We ran rev-vdW-DF2 on HfSSe (P63mc) (remark: doubtful: the gap is so narrow that the bands may be crossed or inverted) and found that its calculated bandgap energy is 0.03 eV.